## AgTaO$_{3}$ [Pm$\bar{3}$m]
DFT (r2SCAN) results
orientationally averaged effective hole mass (harmonic average): 1.614 mₑ

## HfSiC$_{2}$ [P6$_{3}$mc]
DFT-PBEsol results
orientationally averaged effective hole mass (harmonic average): 0.376 mₑ
Hill-averaged shear modulus G$_{H}$: 56.36 GPa
E$_{Hill}$: 152.6 GPa
elastic constant C$_{11}$: 291.3 GPa
elastic constant C$_{12}$: 101.4 GPa

## beta-MgCl$_{2}$ [P$\bar{3}$m1], +1% (0001) biaxial strain
rVV10 results
orientationally averaged effective hole mass (harmonic average): 1.134 mₑ
energy difference ΔE with respect to the unstrained lattice: 1.172 meV atom⁻¹
⟨σ$_{∥}$⟩ (tension positive): 0.828 GPa

## GeSiO$_{4}$ [C2], -0.5% uniaxial deformation along [001]
rSCAN results
remark: doubtful
orientationally averaged effective hole mass (harmonic average): 4.375 mₑ

## MgZn$_{2}$O$_{3}$ [Imm2], under 20 GPa
DFT (r2SCAN) results
orientationally averaged effective hole mass (harmonic average): 0.841 mₑ

## PbSnS$_{2}$ [R3m]
DFT (r2SCAN) results
orientationally averaged effective hole mass (harmonic average): 0.422 mₑ

## Ga$_{4}$AlBN$_{6}$ [P3m1]
DFT (r2SCAN) results
orientationally averaged effective hole mass (harmonic average): 0.622 mₑ

## GeSi$_{2}$ [Cm], +1.5% uniaxial deformation along [001]
DFT-PBE results
orientationally averaged effective hole mass (harmonic average): 0.172 mₑ
energy difference ΔE with respect to the unstrained lattice: 1.809 meV atom⁻¹
uniaxial stress (+ tensile, − compressive): 1.821 GPa

## SrMgF$_{4}$ [P4/nmm]
vdW-DF-cx results
remark: doubtful
orientationally averaged effective hole mass (harmonic average): 3.211 mₑ

## Pb$_{2}$SSe [Pmm2]
MS2 results
remark: doubtful
orientationally averaged effective hole mass (harmonic average): 0.133 mₑ

## wurtzite ZnSe, +3% (0001) biaxial strain
GLLB-SC results
orientationally averaged effective hole mass (harmonic average): 0.259 mₑ
observed: unstrained ZnSe (zincblende, F-43m): hole mass 0.6 m_e

## InGa$_{3}$P$_{3}$As [Cm], -1% (001) biaxial strain
DFT (LDA) results
orientationally averaged effective hole mass (harmonic average): 0.136 mₑ

## NaMnBi [P4/nmm], +1.5% biaxial (110) strain at constant perpendicular cell length
TASK results
orientationally averaged effective hole mass (harmonic average): 0.316 mₑ
largest local magnetic moment (spin contribution): 4.352 Bohr magnetons
observed: unstrained NaMnBi (PbFCl type, P4/nmm): ordered moment 4.58 μB (for Mn, extrapolated to 0 K)

## layered perovskite Na$_{2}$La$_{2}$Ti$_{3}$O$_{10}$, under 2 GPa
WC results
remark: doubtful
orientationally averaged effective hole mass (harmonic average): 1.570 mₑ

## In$_{2}$ClBr, 2D sheet, strained +1% along both in-plane axes
DFT-PBEsol results
orientationally averaged effective hole mass (harmonic average): 0.493 mₑ
energy difference ΔE with respect to the unstrained lattice: 0.376 meV atom⁻¹
mean in-plane stress (σ$_{xx}$ + σ$_{yy}$)/2 (negative in compression): 0.211 N/m

## Ga$_{6}$AlAs$_{7}$ [R3m], +1.5% uniaxial deformation along [1$\bar{1}$00]
DFT-PBEsol results
orientationally averaged effective hole mass (harmonic average): 0.076 mₑ
energy difference ΔE with respect to the unstrained lattice: 1.671 meV atom⁻¹
uniaxial stress (+ tensile, − compressive): 1.650 GPa